DFT results

## tetragonal Hg2AuAlTe4 (I-42m)
r2SCAN+rVV10 results
density ρ: 7.34 g cm⁻³
cohesive energy: 2.59 eV atom⁻¹

## tetragonal TiVTc4 (P4/mmm)
DFT-PBEsol results
density ρ: 9.72 g cm⁻³
ΔE vs. competing phases: 57 meV atom⁻¹
DOS at the Fermi level: 0.68 per eV per atom

## GaAl(H2S)BrCl5·H2O (P-1)
r2SCAN+rVV10 results
density ρ: 2.32 g cm⁻³
ΔE vs. competing phases: -5 meV atom⁻¹
cohesive energy: 3.34 eV atom⁻¹

## AgCd7Ga27Al5N32 (P3m1)
DFT-r2SCAN results
density ρ: 6.30 g cm⁻³
ΔE vs. competing phases: 25 meV atom⁻¹
cohesive energy: 4.28 eV atom⁻¹
DOS at the Fermi level: 0.03 per eV per atom

## tetragonal LiAl2AsSe2 (I-4m2)
r2SCAN+rVV10 results
density ρ: 3.58 g cm⁻³
ΔE vs. competing phases: 18 meV atom⁻¹
cohesive energy: 3.95 eV atom⁻¹

## MgCd4Se5 (I-4)
r2SCAN+rVV10 results
density ρ: 5.17 g cm⁻³
ΔE vs. competing phases: 6 meV atom⁻¹
cohesive energy: 2.93 eV atom⁻¹

## trigonal YSiS (P3m1)
DFT-PBEsol results
density ρ: 4.06 g cm⁻³
ΔE vs. competing phases: 41 meV atom⁻¹
DOS at the Fermi level: 0.32 per eV per atom

## trigonal BaBi2O (P-3m1)
DFT-r2SCAN results
density ρ: 7.36 g cm⁻³
ΔE vs. competing phases: 82 meV atom⁻¹
cohesive energy: 3.66 eV atom⁻¹
DOS at the Fermi level: 0.09 per eV per atom

## cubic Ba2HgSbO6 (Fm-3m)
r2SCAN+rVV10 results
density ρ: 7.82 g cm⁻³
ΔE vs. competing phases: 59 meV atom⁻¹
cohesive energy: 4.48 eV atom⁻¹
DOS at the Fermi level: 0.26 per eV per atom

## rhombohedral WMoS4 (R3m)
r2SCAN+rVV10 results
density ρ: 6.25 g cm⁻³
ΔE vs. competing phases: 1 meV atom⁻¹
cohesive energy: 5.40 eV atom⁻¹

## Na2SeO3 (P21/c)
r2SCAN+rVV10 results
density ρ: 3.58 g cm⁻³
ΔE vs. competing phases: -119 meV atom⁻¹
cohesive energy: 3.86 eV atom⁻¹
experimental value: density 3.4 g/cm³ (monoclinic)

## Ge5S18 (P2)
optB86b-vdW results
density ρ: 2.68 g cm⁻³
ΔE vs. competing phases: 39 meV atom⁻¹